DFT results

r2SCAN meta-GGA predicts that LiSr2AtO6 (C2/m) has an electron density-of-states effective mass of 0.79 mₑ, an effective density of states in the conduction band at room temperature of 1.8e+19 cm^-3, an energy of the next conduction band above the lowest one of 4.41 eV, an effective mass (holes) of 2.3 mₑ, an effective hole mass for density of states calculations of 6.9 mₑ and a hole effective density of states (Nv) at room temperature of 4.5e+20 cm^-3.
r2SCAN meta-GGA predicts that Co₃Pt (No. 139) has a colour parameter L* of 83, a CIE 1976 a* coordinate of 3, a b* value of 0.00 and a chroma in the CIE L*a*b* colour space of 3.
r2SCAN+rVV10 predicts that C₇H₁₃NO₂ (No. 2) has a shear elastic modulus of 9.1 GPa, a Young's modulus E of 22.5 GPa, a Poisson ratio of 0.23, a calculated density of 1.39 g cm⁻³, a bulk modulus under hydrostatic loading of 10.7 GPa and an elastic anisotropy (universal index) of 2.7.
r2SCAN meta-GGA predicts that Nb₂V₅W₄ (No. 2) has a colour parameter L* of 80, a CIE 1976 a* coordinate of 0.00, a b* value of 2 and a chroma in the CIE L*a*b* colour space of 2.
r2SCAN+rVV10 gives NaGdTeS (R3m) an E above hull of 36 meV/atom, an E_coh of 4.54 eV/atom, a calculated density of 5.24 g cm⁻³ and a SOC-corrected formation energy of -1.789 eV/atom.
HSE06 hybrid DFT predicts that LiGa₄VO₈ (No. 12) has a computed direct band gap of 2.87 eV.
r2SCAN meta-GGA gives CaLaGa₂ (No. 38) a V/N of 27.3 Å^3/atom.
r2SCAN meta-GGA gives KAuF6 (R-3m) a computed band gap of 2.71 eV.
r2SCAN meta-GGA gives LaY₃ (No. 194) a DOS at EF of 0.92 per eV per atom.
r2SCAN meta-GGA gives Sr₃Au₁₁ (No. 71) a colour parameter L* of 79, a CIE 1976 a* coordinate of 9, a b* value of 9 and a chroma in the CIE L*a*b* colour space of 13.
HSE06 hybrid DFT predicts that PbH₄Se (No. 63) has a computed band gap of 2.75 eV.
r2SCAN meta-GGA predicts that Sc₂Ni₂Rh₄B (No. 139) has an ε″ (interband, 3 eV) of 21 and an ε″ (interband, 5 eV) of 9.8.
r2SCAN+rVV10 predicts that AsTeS₃ (No. 14) has a hydrostatic pressure coefficient of the energy gap of -252 meV/GPa, a computed hydrostatic deformation potential of the gap (dE_g/dlnV) of 3.99 eV, a computed derivative of the smallest direct gap with respect to ln V of 3.99 eV and a bulk modulus under hydrostatic loading of 15.8 GPa.
r2SCAN meta-GGA predicts that Y₆BSe₅ (No. 12) has a R at λ = 450 nm of 19 %, a R at λ = 550 nm of 23 %, a R at λ = 633 nm of 27 % and a R at λ = 650 nm of 28 %.
r2SCAN meta-GGA gives Na₄Ag₂AsP (No. 38) an electronic band gap at the r2SCAN level without SOC of 1.01 eV.
r2SCAN+U predicts that KCrUO6 (P21/c) has a number of electrons in occupied 3p states per K atom of 6.0, a VBM-referenced center of mass of the occupied K 3p partial DOS of -11.93 eV, a number of electrons in occupied 3d states per Cr atom of 3.9, a VBM-referenced center of mass of the occupied Cr 3d partial DOS of -4.02 eV, a number of electrons in occupied 6d states per U atom of 1.7 and a VBM-referenced center of mass of the occupied U 6d partial DOS of -3.85 eV.
r2SCAN meta-GGA predicts that La8Au2Al (Imm2) has a number of electrons in occupied 3p states per Al atom of 2.1 and an aluminum 3p band centre (filled states only, Fermi level at zero) of -1.37 eV.
r2SCAN with spin–orbit coupling gives AlCr4S8 (F-43m) a m_orb(Cr) for M ∥ a of -0.025 Bohr magnetons.
r2SCAN meta-GGA predicts that Pd₇Bi₂SbAs₂ (No. 139) has a Re εr at 633 nm wavelength of -12 and an imaginary part of the dielectric function at 633 nm of 24.
r2SCAN shifted to the HSE06 gap predicts that RbCuCdF₆ (No. 74) has a zero-frequency electronic refractive index of 1.63, an optical permittivity ε_opt of 2.64, a refractive index at 589 nm of 1.68, a double refraction at long wavelengths of 0.046, a birefringence at 589 nm of 0.066 and an Abbe number of 15.
r2SCAN meta-GGA gives Zr₂V₃Mo (No. 166) a mean Bader atomic volume of zirconium of 16.0 Å3, a mean Bader atomic volume of vanadium of 15.6 Å3 and a mean Bader atomic volume of molybdenum of 23.1 Å3.
r2SCAN+rVV10 gives C₅H₉Al₃FN₂O₁₂P₃ (No. 2) a number of electrons in occupied 2p states per F atom of 5.7 and a VBM-referenced center of mass of the occupied F 2p partial DOS of -3.50 eV.
r2SCAN with spin–orbit coupling gives Pb₂Y₂O₇ (No. 227) a r²SCAN bandgap including SOC of 1.49 eV.
r2SCAN meta-GGA gives EuNiGe (P21/c) a mean atoms-in-molecules (AIM) charge on Eu of 1.29 e, a mean atoms-in-molecules (AIM) charge on Ni of -0.58 e and a mean atoms-in-molecules (AIM) charge on Ge of -0.71 e.